DFT results

Calculations on the reaction O-InMe2* + H → O-InMe(CH2)* + H2 (hydrogen abstraction by a radical; following O-H* + InMe3 → O-InMe2* + CH4; the grafted In is bonded to one O and one OH of the surface) on hydroxylated α-cristobalite SiO₂(101) (single silanols, 4.9 OH/nm²) (calculated in a cell of 1.63 square nanometers) with transition-state theory on rev-vdW-DF2//r²SCAN+rVV10 (remark: not checked against measurements) yield a log10 of the reaction rate per free site (s⁻¹) from the gas phase at 1 Torr and 100 °C of 4.6, a log10 of the reaction rate per free site (s⁻¹) from the gas phase at 1 Torr and 200 °C of 4.8, a log10 of the reaction rate per free site (s⁻¹) from the gas phase at 1 Torr and 300 °C of 5.0 and a log10 of the reaction rate per free site (s⁻¹) from the gas phase at 1 Torr and 400 °C of 5.2.